DFT results

1. NaLiNb2O6 (space group R3): HSE06@PBE computed bandgap 5.07 eV